First-principles data

crystal & symmetry & system & method & remark & result \\
\hline
splitting of chemisorbed AlFI$_3$ into adsorbed AlI$_3$ and a fluorine adatom on Al-terminated Al$_3$Ti(110) & - & - & optB88-vdW//rev-vdW-DF2 & this method puts whole depositions too far uphill & ΔE$_{rxn}$ (species adsorbed separately) -0.34 eV \\
low-density a-InGaZnO$_4$ (ρ = 4.75 g/cm³) & - & Ga atom (bonded to 4 O; 3.94 Å from the defect) at interstitial H (charge +1; as a hydroxyl; nearest metals Ga at 2.5 Å, Ga at 2.7 Å, In at 2.8 Å, Ga at 3.3 Å and Ga at 3.9 Å) & r2SCAN & such values missed their lab check; a learned potential made the glass; includes a lasting rearrangement of the glass & NQCC C_Q for Ga-71 13.4 MHz; EFG asymmetry parameter η 0.54 \\
decomposition of surface-bound SiHCl$_3$ to surface-bound SiCl$_3$ and hydrogen adatom on Mo(321) & - & - & optB88-vdW//rev-vdW-DF2 & not checked against measurements & ΔE$_{rxn}$ (species adsorbed separately) -1.26 eV \\
gas-phase dissociative ionization e⁻ + AlMe3(py) → AlMe3⁺ + pyridine + 2 e⁻ & - & py: pyridine & r²SCAN-D4//ωB97X-D3(BJ) & not checked against measurements & thermochemical reaction threshold ΔE(0 K) 9.79 eV \\
alpha-quartz SiO$_2$ & - & Ga$_\text{Si}$, most stable configuration of each charge state & HSEsol & the supercell may bias an open shell's anisotropy; not checked against measurements & dE_f/dε for biaxial strain in the (001) plane, tension positive, q = 0 -43 meV/%; lowest slope of formation energy vs. tensile strain among defect orientations, uniaxial stress along [100], charge 0 -28 meV/%; dE_f/dε for uniaxial stress ∥ [100] (ε > 0 in tension, q = 0, max. over orientations) -3 meV/% \\
Heusler LuCu2In & Fm-3m & - & RPBE + Boltzmann transport & the same calculation in r2SCAN missed its lab check & resistivity due to electron-phonon scattering at 295 K 15.0 μΩ·cm; resistivity due to electron-phonon scattering at 373 K 19.1 μΩ·cm; resistivity due to electron-phonon scattering at 673 K 34.0 μΩ·cm \\
P at the Σ3 symmetric tilt boundary with (111) boundary plane and [1$\bar{1}$0] tilt axis in fcc Rh & - & minimum-energy interstitial configuration, one solute per 0.75 nm² & r2SCAN & this method missed its lab check & segregation energy from substitutional solution in bulk rhodium (negative when the solute is bound) 1.02 eV \\
RuAl & Pm-3m & Cu on Al's site at the top of the slip by [001] on (110) & r2SCAN & this method probably overstates the magnetism & m_Cu at the fault-plane nearest site 0.08 Bohr magnetons; local magnetic moment on Cu in the bulk-like region away from the fault 0.00 Bohr magnetons \\
a 3-atom Ir cluster on bare IrO2(110) & - & lowest flat-lying form & r²SCAN+rVV10 & the thin slab distorts & minimum intra-cluster Ir-Ir bond length 2.29 Å; distance to the nearest surface O atom 1.94 Å; cluster net charge from Bader analysis 1.19 e; net spin magnetization of the cluster by Hirshfeld partitioning 0.2 Bohr magnetons; E$_{adh}$ (vs. isolated cluster at its as-adsorbed geometry, positive if bound) 9.28 eV \\
amorphous Ga-Zn-O with Ga:Zn = 1:2 & - & O atom (neighbours Ga at 1.78 Å (which has 3 O), Zn at 1.93 Å (4 O), Zn at 1.99 Å (4 O); 2.95 Å from the defect) at an O vacancy (charge +1; the missing O was bonded to 2 Ga and 1 Zn; nearest metals Ga at 1.7 Å, Ga at 1.7 Å, Zn at 2.2 Å, Zn at 2.7 Å and Zn at 3.6 Å) & LAK on r²SCAN geometries & not checked against measurements; a learned potential made the glass; this form is never the stable one in HSE06 & one-third of the trace of the ¹⁷O hyperfine tensor -23.1 MHz; ¹⁷O hyperfine principal value (smallest in magnitude) -11.3 MHz; principal ¹⁷O hyperfine coupling constant of intermediate magnitude -11.7 MHz; oxygen-17 principal hyperfine parameter A of largest magnitude -46.4 MHz \\
HfO$_2$:Al (Pca2₁, 18.8% cation-site substitution, 4.69% of O sites vacant for charge balance) & - & at zero stress, single quasirandom Hf$_{26}$Al$_6$O$_{61}$ supercell without domain walls, tensor axes: 1 long axis, 3 along P (P = 0 in fluorite) & LDA & not checked against measurements; the polar phase is strongly distorted & piezoelectric tensor component e$_{33}$ -2.03 C m⁻²; piezoelectric tensor component e$_{31}$ -0.92 C m⁻²; piezoelectric tensor component e$_{32}$ -0.78 C m⁻²; piezoelectric tensor component e$_{15}$ -0.09 C m⁻²; piezoelectric tensor component e$_{24}$ 0.62 C m⁻² \\
first intermediate in the aqueous cleavage of the Ge-O bond of GeCl(OH)2-OGeH3 (a cluster model of GeO2) by H2O2 (keeping its O-O bond) & - & 3 further explicit waters, etchant at 1 mol/L, associative path; at this point: adduct & B3LYP-D4/C-PCM & - & internuclear distance of the scissile Ge–O bond to the leaving group 1.785 Å \\
Cl_O defect in a-Ga-Zn-O (Ga/Zn = 2/1) & - & on a threefold O site with Ga neighbors at 1.84, 1.86 and 1.87 Å in the pristine host, Fermi energy at the conduction band edge, with respect to ½Cl$_2$ and ½O$_2$ & DD-PBE0 & a learned potential made the glass; not checked against measurements; one site in one model & ΔE$_f$ (charge +1) 4.27 eV \\
a (110) superlattice of rutile TiO2 and SiO2 & - & 1 and 3 cation planes in turn, stress-free, space group Pmm2 & HSE06 on r²SCAN+rVV10 geometries & not checked against measurements & computed energy band gap 2.86 eV \\
bond scission in adsorbed CH$_3$Cl yielding CH$_3$* + Cl* on the Si/Ti-terminated (131) plane of the C54 polymorph of TiSi$_2$ (Miller indices for a < b < c) & - & - & harmonic transition-state theory on optB88-vdW//rev-vdW-DF2 & the same calculation in rev-vdW-DF2 missed its lab check on barriers & log10 k$_{fwd}$ (s⁻¹) at 200 °C 9.2; log10 k$_{fwd}$ (s⁻¹) at 300 °C 10.0; log10 k$_{fwd}$ (s⁻¹) at 400 °C 10.6; log10 of the reverse reaction rate per site in s⁻¹ at unit coverages and 300 °C -6.0; log10 of the reactive sticking coefficient at 300 °C 0.0 \\
4H-SiC & P6$_3$mc & Cu$_\text{C}$, 4H, C(k) site, neutral charge state, 3 unpaired electrons, defect concentration 1×10²⁰ cm⁻³ & HSE06 (partly with r²SCAN force constants) + T-matrix and Boltzmann transport & the same calculation in r2SCAN missed its lab check; leaves out scattering by the defect's spin or reorientation; from a small supercell, whose images affect the defect strongly & ⟨τ$_{ph}$-def⁻¹⟩ at 2 THz (IFC perturbation only) 0.23 ns⁻¹; ⟨τ$_{ph}$-def⁻¹⟩ at 3 THz (IFC perturbation only) 1.4 ns⁻¹; ⟨τ$_{ph}$-def⁻¹⟩ at 4 THz (IFC perturbation only) 7.1 ns⁻¹; ⟨τ$_{ph}$-def⁻¹⟩ at 6 THz (IFC perturbation only) 290 ns⁻¹; ⟨τ$_{ph}$-def⁻¹⟩ at 8 THz (IFC perturbation only) 110 ns⁻¹; ⟨τ$_{ph}$-def⁻¹⟩ at 12 THz (IFC perturbation only) 110 ns⁻¹ \\
ScSi & Cmcm & 0.2 at.% Si-rich & RPBE + dilute-defect thermodynamics & the same calculation in r2SCAN missed its lab check on diffusion in compounds & effective Arrhenius activation energy at 300 °C for vacancy-mechanism diffusion along [010] via V_Sc, vacancy formation included 3.26 eV; apparent b-axis diffusion activation energy at 300 °C, Sc antisite–vacancy complex mechanism, formation plus migration 12.12 eV; E$_a$^eff (Sc_i, b axis, 300 °C), formation + migration 8.41 eV \\
CF$_2$ on amorphous HfO$_2$ with fluorine at 6.7 per nm² & - & molecular adsorbate, areal density 0.84 nm⁻² & r²SCAN+rVV10 & one small patch, and a learned potential made the glass; the surface is metastable, as it has a lower form; at best metastable, as a reacted form is lower in r2SCAN+rVV10; a bond of the surface opens & net charge of the adsorbed species by Bader partitioning -0.10 e; adsorption-induced vacuum level shift 0.42 eV \\
excess hydrogen atom in a-Ni$_{50}$Zr$_{50}$ & - & one cell, ground-state site, nearby Zr at 2.03, 2.05, 2.11 and 2.12 Å & r2SCAN & a learned potential made the glass & q$_{Bader}$(H) -0.75 e; H partial volume (approx.) 1.3 Å^3; maximum atomic displacement in the host (occurring for Ni) 0.67 Å \\
SiF$_2$I(ads) → SiF$_2$(ads) + I(ads) on Si-terminated PtSi(011) (axes b < a < c) & - & - & harmonic transition-state theory on RPBE//rev-vdW-DF2 & - & log10 k$_{fwd}$ (s⁻¹) at 200 °C 8.4; log10 k$_{fwd}$ (s⁻¹) at 300 °C 9.2; log10 k$_{fwd}$ (s⁻¹) at 400 °C 9.7; log10 of the reverse reaction rate per site in s⁻¹ at unit coverages and 300 °C 6.8 \\
bare TiN(100) & - & reaction RuO4 → RuO3* + O* at a full inhibitor layer of thiophene (bound by thiophene → C4H3S* + ½ H2; 3.9 per nm²), less one molecule per cell,, 1.78 nm² cell & optB88-vdW//r²SCAN+rVV10 & not checked against measurements; an unconfirmed saddle; its electronic state is in doubt; other bonds change too & ΔE$_{TS}$ (vs. separated reactants) -5.43 eV; TS energy on the inhibited surface relative to that on the uninhibited surface, each at its best site 0.64 eV \\
bare (0001) surface of β-Si$_3$N$_4$ & - & band of the antisymmetric C-H stretch of CH3 bonded to C (6 modes per cell) at the reacting site after the step Hf(NEtMe)4 → Hf(NEtMe)3* + NEtMe*, lateral cell size 1.5 nm² & PBEsol & the product may have lower forms & bond length averaged over the stretching bonds 1.103 Å \\
uncovered (0001) face of cobalt & - & surface Co atom (bonded to H and 9 Co; level with the adsorbate-free surface's top heavy atom; one of 4 alike) beside reacted CoCp2 (split into C10H8Co (on Co) and 2 × H (on Co)), at a coverage of 1.19/nm² & RPBE ΔSCF on r²SCAN+rVV10 geometries & its lab check passed, but had no case like this; its calibration, in a metal, may not carry over; other products may be lower; about the mean of a spin-split line & Co 2p3/2 BE (vs. E$_F$, one-point calibration to experiment) 778.16 eV \\
Si dangling bond back-bonded to two Si and one O near the interface of the HfO$_2$/SiO$_2$/Si(001) stack & - & 0.5 Å into the Si from interface 4, the lower (001) face of Si against SiO2, total charge 0, reaction: Si-H + H2O → Si-OH + H2 & HSE06 + transition-state theory with a kT/h prefactor & one path at one site in one model; the molecule starts bonded to another atom; not checked against measurements & common logarithm of the forward rate coefficient in s⁻¹, with zero-point correction, at 125 °C -15.7; common logarithm of the forward rate coefficient in s⁻¹, with zero-point correction, at 400 °C -3.8 \\